Calculated properties

An interstitial hydrogen atom next to barium substituting for hafnium in monoclinic HfO2 (spin magnetic moments of 1 and 0 μB in charge states 0 and -1, respectively, metastable in charge state -1) was studied in DD-r2SCAN (remark: one charge is never the lowest (negative U)), where its (−1/0) thermodynamic transition level above the valence band edge equals 1.84 eV and its (−1/0) thermodynamic transition level below the conduction band edge equals 4.74 eV.
Within r2SCAN, an O atom (bonded to 2 Ga and 1 Zn; 3.05 Å from the defect) at an O vacancy holding two H (charge +2; as one H on metal and a hydroxyl; the missing O was bonded to 1 In, 2 Ga and 1 Zn; nearest metals Ga at 1.8 Å, Ga at 2.3 Å, In at 2.4 Å, Zn at 2.8 Å and Ga at 3.4 Å) in amorphous phase of In-Ga-Zn-O with 2:3:1 cation stoichiometry (remark: such values missed their lab check; a learned potential made the glass; the sign means little, as η is near 1) is found to have a C_Q(¹⁷O) of 4.12 MHz and an electric-field-gradient (EFG) asymmetry η of 0.90.
An O atom (bonded to 2 In and 1 Ga; 3.55 Å from the defect) at an O vacancy holding two H (charge 0; as two H on metals; the missing O was bonded to 2 Ga and 1 Zn; nearest metals Zn at 1.7 Å, Ga at 1.9 Å, Ga at 2.1 Å, Ga at 3.1 Å and Zn at 3.3 Å) in amorphous phase of In-Ga-Zn-O with 1:2:1 cation stoichiometry was studied in r2SCAN (remark: such values missed their lab check; a learned potential made the glass), where its C_Q(¹⁷O) equals 4.62 MHz and its electric-field-gradient (EFG) asymmetry η equals 0.58.
An O atom (bonded to 1 In, 1 Ga and 1 Zn; 2.71 Å from the defect) at an O vacancy (charge +2; the missing O was bonded to 2 Ga and 1 Zn; nearest metals Ga at 1.8 Å, Zn at 1.9 Å, Ga at 2.7 Å, Ga at 2.7 Å and Ga at 3.4 Å) in amorphous phase of In-Ga-Zn-O with 2:1:1 cation stoichiometry was studied in r2SCAN (remark: not checked against measurements; a learned potential made the glass; without the cell's charged background, about 0.2 eV higher per unit of positive charge; with the core hole its sign may differ), where its initial-state O 1s core-level binding energy shift relative to the O average in the defect-free film equals 0.12 eV and its initial-state O 1s core-level binding energy shift relative to the same atom in the defect-free structure equals -0.27 eV.
Osmium substituting for gallium in hexagonal GaN (charge 0, spin 1/2, about Cs symmetry, nucleus: Ga with 4 N at 1.93 to 1.95 Å, 3.13 Å from the atom with the most spin, mean of 2 alike) was studied in DD-PBE0 on HSE06 geometries (remark: the isotropic part lacks core polarization), where its isotropic hf interaction constant a of ⁶⁹Ga equals -34.5 MHz and its ⁶⁹Ga anisotropic hyperfine parameter b (A∥ = a + 2b) equals 3.12 MHz.
Within r2SCAN, Al transport along the Σ7 symmetric tilt grain boundary of fcc Ir (boundary plane (321), tilt axis [-111]) (remark: this method missed its lab check) is found to have an E_m(Al_Ir–V_Ir) along [-111] of 1.42 eV, an E_m(Al_Ir–V_Ir) along [1-45] of 1.52 eV, an E_m of the Al interstitial/interstitialcy along [-111] of 2.47 eV and an E_m of the Al interstitial/interstitialcy along [1-45] of 2.86 eV.
A C atom (in C5H7O2; bonded to 3 H and C; one of 2 alike) of reacted acetylacetone (enol) (split into C5H7O2 (on La) and H (on O)) on clean hexagonal La2O3(0001) (surface concentration Γ = 0.83 nm⁻²) was studied in r2SCAN+rVV10 (remark: other products may be lower), where its bonded C–H distance equals 1.09 Å, its bond distance R(C–C) equals 1.50 Å and its z coordinate relative to the highest non-hydrogen atom of the slab without adsorbate equals 3.0 Å.
gaseous Si(CF3) (name: (trifluoromethyl)silicon) was studied in binary-encounter-Bethe (BEB) theory on G0W0 levels//ωB97X-D3(BJ) (remark: not checked against measurements), where its E(σ_max) for electron-impact ionization equals 91 eV.
Within RPBE-D3(0) on r2SCAN+rVV10 geometries, one Cl atom on free-standing monolayer h-BN with a Stone–Wales defect (as landed from above on the face-asymmetric relaxed defect (upper side defined)) (remark: bonds of the sheet break open; new bonds form within the sheet; the atom heals the defect) is found to have a total spin magnetic moment of 1 μB.
Within HSE06, interstitial O in a non-crystalline In-Ga-Zn mixed oxide (In:Ga:Zn = 3:1:2 by moles of metal) (where the defect of charge 0 is a peroxide species, first O coordinated to Zn at 1.99 Å and In at 2.29 and 2.36 Å, second to In at 2.15 and 2.48 Å) (remark: a learned potential made the glass; not checked against measurements, and a related check on crystals missed; the RPA puts such levels lower in energy; one site in one model) is found to have a (−2/0) thermodynamic transition level below the conduction band edge of 0.85 eV.
SiH3SiHSiH3 adsorbed on Si-terminated IrSi(011) (axes b < a < c) precovered with 4.4 PF3 per nm² (in-plane cell area 1.57 nm²) was studied in r2SCAN+rVV10//rev-vdW-DF2 (remark: the same calculation in rev-vdW-DF2 missed its lab check on clean surfaces; an adsorbate has partly split), where its reaction energy of formation from gaseous SiH4 and gaseous H2 equals -1.15 eV.
the aqueous-phase reaction in which HO2⁻ oxidizes the Ge-Ge bond of the germanium model cluster Ge(GeH3)(OH)F-GeH3 (3 extra explicit H2O, [etchant] = 1 M, multistep oxidation pathway) was studied in PBE0-D3(BJ)/SMD//B3LYP-D4 (remark: this method missed its lab check; ωB97M-V's barriers for Ge and SiGe are far above those from measured etch rates), where its Gibbs free energy barrier at 25 °C (largest rise from the reactants or any preceding minimum) equals 55.2 kJ mol⁻¹ and its log10 of the per-bond transition state theory rate in s⁻¹ at 25 °C in 1 M etchant equals 3.1.
Within HSE06, the polar Pca2₁ phase of ZrO2 with 3.12 cat.% Ga and 3.12 cat.% V (zero external stress, one Zr30GaVO64 SQS supercell, one domain, index 1 for the long axis and 3 for the polar axis, pointing along P relative to fluorite) (remark: not checked against measurements) is found to have a piezoelectric tensor element e33 of -1.67 C/m², a piezoelectric tensor element e31 of -2.72 C/m², a piezoelectric tensor element e32 of -2.00 C/m², a piezoelectric tensor element e15 of -0.55 C/m² and a piezoelectric tensor element e24 of 0.71 C/m².
Within r2SCAN+rVV10, antiparallel (AP) GaSe-type InTe bilayer, stacked AbbA CbbC from bottom to top (stacking listed bottom to top, anions in uppercase) (remark: not checked against measurements) is found to have a vacuum-aligned VBM (upper-side vacuum as zero, at 0.12 of the Γ-to-K path) of -5.294 eV, a projected weight of the highest-energy valence band state on layer 1 from the bottom of 50 %, a projected weight of the highest-energy valence band state on layer 2 from the bottom of 50 %, an E_CBM at M w.r.t. the vacuum above the top surface of -3.892 eV, a fraction of the CBM probability density in layer 1 from the bottom of 50 % and a fraction of the CBM probability density in layer 2 from the bottom of 50 %.
A Ga atom (bonded to 4 O at 1.82 to 1.92 Å) (the lower in coupling of 2 such) in amorphous Ga-Zn-O with Ga:Zn = 2:1 (defect-free, melt-quenched sample 7) was studied in LAK on r2SCAN geometries (remark: such values missed their lab check; a learned potential made the glass), where its ⁷¹Ga C_Q equals -14.9 MHz.
An O atom (bonded to 1 In and 3 Zn; 3.20 Å from the defect) at interstitial H (charge +1; as a hydroxyl; nearest metals Zn at 2.5 Å, Zn at 2.5 Å, Zn at 2.5 Å, In at 2.7 Å and In at 2.8 Å) in amorphous In-Zn-O with In:Zn = 1:1 was studied in LAK on r2SCAN geometries (remark: such values missed their lab check; a learned potential made the glass; includes a lasting rearrangement of the glass), where its C_Q(¹⁷O) equals 1.02 MHz.
Within r2SCAN, Sc on Si's site next to Si on C's site in 4H-SiC [P63mc] (4H polytype, charge +1, on the Si site with 4 C at 1.88 to 1.89 Å and the C site with 4 Si at 1.88 to 1.90 Å) (remark: such values missed their lab check) is found to have an initial-state C 1s core-level binding-energy shift relative to the perfect crystal (single atom 2.9 Å from the defect center, lower value of the 2 inequivalent sites at that distance) of -0.43 eV, an initial-state chemical shift of the carbon 1s binding energy, referenced to the perfect lattice, for the atom with the higher value of 2 distinct kinds lying 2.9 Å from the centre of the defect of -0.37 eV, an initial-state C 1s core-level binding-energy shift relative to the perfect crystal (single atom 3.0 Å from the defect center, lower value of the 2 inequivalent sites at that distance) of -0.44 eV, an initial-state chemical shift of the carbon 1s binding energy, referenced to the perfect lattice, for the atom with the higher value of 2 distinct kinds lying 3.0 Å from the centre of the defect of 0.86 eV, a defect-induced change in the 1s binding energy of one carbon atom 3.1 Å from the center of the defect (initial-state model, relative to the perfect crystal) of 1.97 eV and an initial-state C 1s core-level binding-energy shift relative to the perfect crystal (single atom 3.2 Å from the defect center, lower value of the 2 inequivalent sites at that distance) of 0.58 eV.
Within r2SCAN+rVV10, a shorted capacitor of wurtzite Al0.67Sc0.33N (0001) between Mo(110) electrodes (8 cation planes thick, ordered alloy with zigzag chains of the rarer cation, bcc Mo strained to fit the film, single domain, with Mg in place of all the outermost cations at its top interface, polarized toward the top interface, planes counted from the interface that the polarization points away from) (remark: not checked against measurements; an interface reacted) is found to have an average cation Bader charge in cation layer 1 of 2.20 e, an average cation Bader charge in cation layer 2 of 2.24 e, an average cation Bader charge in cation layer 3 of 2.24 e, an average cation Bader charge in cation layer 4 of 2.24 e, an average cation Bader charge in cation layer 5 of 2.24 e and an average cation Bader charge in cation layer 6 of 2.23 e.
the reaction Rh(CH2CHCH2)(CO)2* → Rh(CH2CHCH)(CO)2* + H* on Al/Rh-terminated RhAl(110) precovered with 2.0 CH2CHCH2 per nm² (1.01 nm² cell) was studied in harmonic transition-state theory on r2SCAN+rVV10//rev-vdW-DF2 (remark: the same calculation in rev-vdW-DF2 missed its lab check on clean surfaces' barriers; may be too fast, as any rise to the separated fragments isn't counted), where its lg(k_fwd/s⁻¹) at 200 °C equals 4.7, its lg(k_fwd/s⁻¹) at 300 °C equals 6.2, its lg(k_fwd/s⁻¹) at 400 °C equals 7.3 and its common logarithm of the reaction probability per surface collision from the gas phase at 300 °C, layer blocking not included equals 0.0.
Within BEEF-vdW on rescaled rev-vdW-DF2 geometries, Ni/Si-terminated NiSi(010) with one Si atom in the outermost plane replaced by Ga (lattice parameters b < a < c) (remark: the same calculation in rev-vdW-DF2 missed its lab check on pure metals) is found to have a substitution energy of Ga for Si (Ga referenced to gas-phase GaH3 minus 3/2 H2, Si to solid Si) of -1.65 eV and a seg. energy (ref. like site at depth 5.0 Å, negative favors this site) of -0.59 eV.
The band of the twist of CH2 bonded to two C (mixed with the twist of CH2 bonded to C and Si; one mode per cell) at the reacting site before the step O-H* + O-Si(nPr)Cl2* → (O)2Si(nPr)Cl* + HCl (earlier: Si(nPr)Cl3 binds at O-H and loses Cl as HCl) on amorphous SiO2 with 4.1 OH per nm² (1.5 nm² cell) was studied in rev-vdW-DF2 (remark: not checked against measurements; one small patch, and a learned potential made the glass), where its surface-normal component of the infrared intensity per cell equals 0.4 km/mol.
an interstitial O2 molecule in a-GaZnO with Ga:Zn = 5:1 (averaged over void-adjacent sites) was studied in HISS (remark: a learned potential made the glass; not checked against measurements, and a related check on crystals missed), where its effective correlation energy U equals 0.30 eV.
Within PBEsol on HSE06 geometries, chromium substituting for aluminum in corundum (Al2O3) (charge +2, spin 1/2, about C1 symmetry, nucleus: O with 1 Cr at 1.78 Å and 3 Al at 1.92 to 2.16 Å, 1.78 Å from the atom with the most spin) is found to have an isotropic ¹⁷O hyperfine constant A_iso of 2.22 MHz, a ¹⁷O dipolar hyperfine coupling T (A∥ = a_iso + 2T) of -11.2 MHz, an electric quadrupole interaction constant eQV_zz/h of O-17 of -2.74 MHz and a Voronoi spin population of the atom of 0.019 electrons.
selenium-doped c-BN (F-43m) (Se on 3.12% of N sites, 2.7×10²¹ Se atoms per cm³) (host at its undoped r2SCAN lattice constants, with an ordered array of neutral impurities) was studied in r2SCAN (remark: not checked against measurements), where its (E_F − E_CBM)_SOC − (E_F − E_CBM)_noSOC for the rigid-band pristine host with the same number of electrons equals 0.000 eV.